Simulation summary

Calculations on paired Al-on-Si and Si-on-Al antisites in fluor-topaz (Al2SiO4F2) (charge: 0) with r2SCAN yield a formation energy of a pair of neighbouring anti-site defects of 1.78 eV.

Calculations on paired Co-on-Ru and Ru-on-Co antisites in Sr3CoRuO6 [C2/c] (charge: 0) with r2SCAN+U yield a formation energy of a pair of neighbouring anti-site defects of 1.61 eV.

Calculations on paired Al-on-Ga and Ga-on-Al antisites in ordered Ga0.5Al0.5P [P-4m2] (charge: 0) with r2SCAN yield a formation energy of a pair of neighbouring anti-site defects of -0.01 eV.

With r2SCAN, we obtain for paired Au-on-Cu and Cu-on-Au antisites in tetra-auricupride (CuAu) (charge: 0) a formation energy of a pair of neighbouring anti-site defects of 0.43 eV.

Calculations on paired Co-on-Ga and Ga-on-Co antisites in cobalt thiogallate (CoGa2S4) [I-4] (charge: 0) with r2SCAN yield a formation energy of a pair of neighbouring anti-site defects of 0.27 eV.

With r2SCAN, we obtain for paired Mg-on-Sr and Sr-on-Mg antisites in SrMgPd [Pnma] (charge: 0) a formation energy of a pair of neighbouring anti-site defects of 1.13 eV.

Calculations on B and Si on each other's sites in Sr3Si2B6O16 [P-1] (charge: 0) with r2SCAN yield a formation energy of a pair of neighbouring anti-site defects of 0.83 eV.

With r2SCAN, we obtain for Mo and Sc on each other's sites in Sc2Mo3O12 [Pbcn] (charge: 0) a formation energy of a pair of neighbouring anti-site defects of 4.67 eV.

Calculations on paired Cd-on-Zn and Zn-on-Cd antisites in ordered Cd0.75Zn0.25Te [P-43m] (charge: 0) with r2SCAN+rVV10 yield a formation energy of a pair of neighbouring anti-site defects of -0.02 eV.

With r2SCAN, we obtain for paired Sc-on-Si and Si-on-Sc antisites in Sc2SiSe [Cmcm] (charge: 0) a formation energy of a pair of neighbouring anti-site defects of 4.87 eV.

Calculations on paired Sb-on-Y and Y-on-Sb antisites in half-Heusler yttrium platinum antimonide (charge: 0) with r2SCAN yield a formation energy of a pair of neighbouring anti-site defects of 5.54 eV.

Calculations on paired Hf-on-Te and Te-on-Hf antisites in 1T-hafnium ditelluride (charge: 0) with r2SCAN+rVV10 (remark: ends as another defect, in which an exchanged atom lies far from the site that it was given) yield a formation energy of a pair of neighbouring anti-site defects of 6.94 eV.

Calculations on paired Ge-on-Sb and Sb-on-Ge antisites in Ge3Sb4O12 [I-43d] (charge: 0) with r2SCAN yield a formation energy of a pair of neighbouring anti-site defects of 2.82 eV.

Calculations on In and Pd on each other's sites in LaPdIn4 [Cmcm] (charge: 0) with r2SCAN yield a formation energy of a pair of neighbouring anti-site defects of 1.18 eV.

With r2SCAN, we obtain for Ge and Pd on each other's sites in ScPdGe [P-62m] (charge: 0) a formation energy of a pair of neighbouring anti-site defects of 1.48 eV.

With r2SCAN, we obtain for paired Ir-on-P and P-on-Ir antisites in skutterudite iridium triphosphide (charge: 0) a formation energy of a pair of neighbouring anti-site defects of 5.45 eV.

Calculations on paired Hf-on-Ti and Ti-on-Hf antisites in ordered Hf0.5Ti1.5P [I4mm] (charge: 0) with r2SCAN yield a formation energy of a pair of neighbouring anti-site defects of 0.02 eV.

With r2SCAN, we obtain for S and Se on each other's sites in Zn8Se7S [F-43m] (charge: 0) a formation energy of a pair of neighbouring anti-site defects of -0.06 eV.

Calculations on paired Cu-on-Ti and Ti-on-Cu antisites in Ti3Cu4 [I4/mmm] (charge: 0) with r2SCAN yield a formation energy of a pair of neighbouring anti-site defects of 1.72 eV.

Calculations on Bi and Sb on each other's sites in BiSb7Te12 [C2/m] (charge: 0) with r2SCAN+rVV10 yield a formation energy of a pair of neighbouring anti-site defects of 0.00 eV.

Calculations on paired Bi-on-Ir and Ir-on-Bi antisites in IrBi2 [P2_1/c] (charge: 0) with r2SCAN+rVV10 yield a formation energy of a pair of neighbouring anti-site defects of 3.51 eV.

With r2SCAN+rVV10, we obtain for S and Se on each other's sites in Ge4Se3S [P-1] (charge: 0) a formation energy of a pair of neighbouring anti-site defects of -0.01 eV.

Calculations on paired Be-on-Mn and Mn-on-Be antisites in Tc2MnBe16 [R3m] (charge: 0) with r2SCAN yield a formation energy of a pair of neighbouring anti-site defects of -0.08 eV.

With r2SCAN, we obtain for Cr and La on each other's sites in LaCrSe3 [Pnma] (charge: 0) a formation energy of a pair of neighbouring anti-site defects of 3.01 eV.

Calculations on paired Ba-on-Cu and Cu-on-Ba antisites in BaCu2O2 [I4_1/amd] (charge: 0) with r2SCAN (remark: ends as another defect, in which an exchanged atom lies far from the site that it was given) yield a formation energy of a pair of neighbouring anti-site defects of 1.88 eV.

With r2SCAN, we obtain for Ca and Sr on each other's sites in Sr2CaBN3 [P4/mmm] (charge: 0) a formation energy of a pair of neighbouring anti-site defects of -0.15 eV.

Calculations on paired Mg-on-Zn and Zn-on-Mg antisites in MgZnPdF6 [P-31c] (charge: 0) with r2SCAN yield a formation energy of a pair of neighbouring anti-site defects of 0.00 eV.

Calculations on Ba and Sb on each other's sites in Ba2Sb3 [P21/c] (charge: 0) with r2SCAN+rVV10 (remark: ends as another defect, in which an exchanged atom lies far from the site that it was given) yield a formation energy of a pair of neighbouring anti-site defects of 2.11 eV.

With r2SCAN, we obtain for As and Rh on each other's sites in RhAs3 [Im-3] (charge: 0) a formation energy of a pair of neighbouring anti-site defects of 4.50 eV.

Calculations on Cd and Mg on each other's sites in MgCdGe2P4 [I-4] (charge: 0) with r2SCAN yield a formation energy of a pair of neighbouring anti-site defects of 0.02 eV.

Calculations on paired Ba-on-Te and Te-on-Ba antisites in BaW2TeO9 [P2_1] (charge: 0) with r2SCAN (remark: ends as another defect, in which an exchanged atom lies far from the site that it was given) yield a formation energy of a pair of neighbouring anti-site defects of 1.76 eV.

Calculations on paired Cu-on-Y and Y-on-Cu antisites in 2H-YCuO2 [P6_3/mmc] (charge: 0) with r2SCAN (remark: ends as another defect, in which an exchanged atom lies far from the site that it was given) yield a formation energy of a pair of neighbouring anti-site defects of 2.94 eV.